DFT results

Compound	Space group	System	Functional	Remark	Result
reaction Ru(CH2CHCHCH2)(PhEt)* → Ru(CH2CHCHCH2)* + PhEt* on Ru(10-15) precovered with 11.8 H per nm²	-	1.69 nm² cell, PhEt: ethylbenzene	harmonic transition-state theory on RPBE//rev-vdW-DF2	may be too fast, as any rise to the separated fragments isn't counted	log10 of the reactive sticking coefficient at 300 °C, neglecting site blocking by the layer -7.0
Si2N2O	-	recoiling Si atom, sinoite structure, axes c < b < a, bonded to 3 N and 1 O, 200-atom cell at 0 K, kicked along [-1 -0.34 0.94], 36° from pointing at a bonded neighbour, on a line that passes 0.9 Å from the N atom 3.8 Å ahead, one trajectory after a recoil of 32.6 eV	r2SCAN molecular dynamics	-	PKA displacement magnitude Δr(t = 37.44 fs) 3.32 Å; PKA displacement magnitude Δr(t = 56.47 fs) 4.07 Å; PKA displacement magnitude Δr(t = 81.71 fs) 4.50 Å; PKA displacement magnitude Δr(t = 124.68 fs) 5.10 Å; PKA displacement magnitude Δr(t = 185.62 fs) 5.71 Å; PKA displacement magnitude Δr(t = 276.77 fs) 5.35 Å
YAG (yttrium aluminum garnet)	-	Be substituting for Al (Be(Al)), on the 24d site with 4 O neighbours at a mean 1.77 Å	DD-RSH-CAM	-	shortest Be–O bond length, q = -1 1.71 Å; Be off-site displacement, q = -1 0.00 Å
Nb interstitial in a-TaN	-	relaxed from the largest voids, mean over sites	PBEsol on r2SCAN geometries	the same calculation in r2SCAN missed its lab check; a learned potential made the glass; other atoms move most in some hops; an estimate, as the glass settled further at some sites; single hops understate the barrier to diffusion	E_sol(TS) of the lowest-barrier hop, ref. bulk Nb 2.14 eV
HfZrO4	Pc	Al on Hf's site next to Ta on Hf's site, polar orthorhombic phase, Hf and Zr in alternate (001) planes, charge +1, spin 1/2, about C1 symmetry, nucleus: O with 2 Hf at 2.02 to 2.22 Å and 1 Zr at 2.15 Å, 2.68 Å from the atom with the most spin	r2SCAN on HSE06 geometries	in a test radical the isotropic part was over 25% off the all-electron value	isotropic hyperfine interaction with the oxygen-17 nucleus -14.5 MHz; ¹⁷O anisotropic hfi parameter (A∥ − a)/2 -11.6 MHz
amorphous Ga-Zn oxide (Ga:Zn = 5:1)	-	Ga atom (with a share of the trapped electrons; neighbours O at 1.81, 1.98 and 2.02 Å; nearest metal Ga at 2.32 Å; 2.51 Å from the defect) at an O vacancy holding one H (charge -1; as H on metal; the missing O was bonded to 3 Ga; nearest metals Ga at 1.8 Å, Ga at 1.8 Å, Ga at 2.5 Å, Ga at 3.4 Å and Ga at 3.7 Å)	r²SCAN	not checked against measurements; a learned potential made the glass; metals trap two of the electrons; without the cell's charged background, about 0.2 eV higher per unit of positive charge; with the core hole its sign may differ	initial-state Ga 1s binding energy relative to the average for gallium in the defect-free film -0.25 eV; defect-induced initial-state shift in the Ga 1s binding energy of the same atom -0.37 eV
amorphous HfO2 on amorphous Al2O3	-	Al atom (bonded to 3 O at 1.76 to 1.80 Å and 1 Al at 2.72 Å; 1.6 Å from the defect's centre; 3.1 Å into the amorphous Al2O3 from the interface) at an O vacancy (charge 0; 3.1 Å into the amorphous Al2O3 from the interface) in a stack	HSE06 ΔSCF	atoms' shifts narrowly missed their lab check; one small model of the interface; the frozen core made Al's shifts 12% off in test molecules	core-level shift (CLS) of Al 2p from its mean binding energy inside the pristine (defect-free) amorphous Al2O3 -0.55 eV
a-InGaZnO (In:Ga:Zn = 1:3:2)	-	O atom (bonded to 2 In and 2 Ga; 2.86 Å from the defect) at interstitial H (charge +1; as a hydroxyl; nearest metals Ga at 2.5 Å, Ga at 2.5 Å, Ga at 3.3 Å, Zn at 3.4 Å and Ga at 3.5 Å)	LAK on r2SCAN geometries	such values missed their lab check; a learned potential made the glass	¹⁷O quadrupolar coupling constant C_Q -1.64 MHz